When LT-TiPtGe (+2.4% uniaxial deformation along [001]) is calculated with PET-OMAD-S (machine-learned potential), the wavenumber of the lowest-lying optical phonon at the Brillouin zone centre (negative if imaginary) is 194.3 cm-1. When scandium tantalate (ScTaO4) in I41/a (strained +2.25% in shear between [110] and [001]) is calculated with DFT-r2SCAN, the hole eff. mass (directional harmonic avg.) is 1.773 m_e, the total energy per atom referenced to zero strain is 0.236 meV/atom and the tangential stress is 0.282 GPa.